DFT results

RuNi in R-3m was studied in r²SCAN, where its density of electronic states g(E) within roughly 0.2 eV on either side of the Fermi level equals 1.194 states/eV per atom and its avg. Fermi velocity vF equals 4.039 10⁵ m/s.
Within SCAN, the (001) surface of MnP-type PtGe in Pnma (12.3 Å film) (remark: doubtful) is found to have a density of electronic states g(E) within roughly 0.2 eV on either side of the Fermi level of 0.327 states/eV per atom.
Within LDA, a sheet of NbSe2 (niobium diselenide) in P6_3/mmc (1L) is found to have a density of electronic states g(E) within roughly 0.2 eV on either side of the Fermi level of 0.894 states/eV per atom.
A (110) film of NiFe (about 9 Å thick ({100} on the underlying cubic axes), with Mn for the outermost Fe) was studied in GGA-PBEsol, where its density of electronic states g(E) within roughly 0.2 eV on either side of the Fermi level equals 0.896 states/eV per atom, its spin polarisation in the vicinity of the Fermi level equals -35.06 % and its maximum spin magnetic moment on a single atom equals 3.716 μB.
Within LDA, the Ag3Al(100) surface in Pmmn (4.6-Å-thick slab) (remark: doubtful) is found to have a density of electronic states g(E) within roughly 0.2 eV on either side of the Fermi level of 0.464 states/eV per atom.
The (100) surface of CeFeCoGe2 in I-4m2 (4.0 Å film) was studied in GGA-PBEsol (remark: doubtful), where its density of electronic states g(E) within roughly 0.2 eV on either side of the Fermi level equals 0.978 states/eV per atom.
The (001) surface of Cu2Sb-type MnAlGe in P4/nmm (5.8 Å film) was studied in GGA-PBE (remark: doubtful), where its density of electronic states g(E) within roughly 0.2 eV on either side of the Fermi level equals 0.445 states/eV per atom and its spin polarisation in the vicinity of the Fermi level equals 28.70 %.
Within GGA-PBEsol, NiAs-type titanium monosulfide is found to have a density of electronic states g(E) within roughly 0.2 eV on either side of the Fermi level of 0.556 states/eV per atom.
Within r2SCAN+rVV10, the (010) surface of Ru2CoNi3Al6 in Cmmm (18.7 Å film) is found to have a density of electronic states g(E) within roughly 0.2 eV on either side of the Fermi level of 0.385 states/eV per atom.
HfTeS2 in P21/m was studied in GGA-PBE, where its density of electronic states g(E) within roughly 0.2 eV on either side of the Fermi level equals 0.067 states/eV per atom.
A (100) film of ordered Hf0.5Ti0.5Si (approximately 7 Å thick, indexed in the unit cell of the ordered structure) was studied in revPBE, where its density of electronic states g(E) within roughly 0.2 eV on either side of the Fermi level equals 0.581 states/eV per atom.
Within rev-vdW-DF2, a (001) film of PbS (lead sulfide) (~12 Å thick, outermost Pb replaced by Hg) is found to have a density of electronic states g(E) within roughly 0.2 eV on either side of the Fermi level of 0.442 states/eV per atom.
TiAl (titanium aluminide) in P-6m2 was studied in GGA-PBEsol, where its density of electronic states g(E) within roughly 0.2 eV on either side of the Fermi level equals 1.245 states/eV per atom and its avg. Fermi velocity vF equals 2.949 10⁵ m/s.
The (010) surface of IrNiSi2 in Pmc21 (17.9 Å film) was studied in r²SCAN, where its density of electronic states g(E) within roughly 0.2 eV on either side of the Fermi level equals 0.288 states/eV per atom.
Within GGA-PBE, BaSi2 (barium disilicide) in I4_1/amd is found to have a density of electronic states g(E) within roughly 0.2 eV on either side of the Fermi level of 0.331 states/eV per atom.
Within r²SCAN, a (10-10) film of NaHg2 (~14 Å thick, outermost Hg replaced by In) is found to have a density of electronic states g(E) within roughly 0.2 eV on either side of the Fermi level of 0.460 states/eV per atom.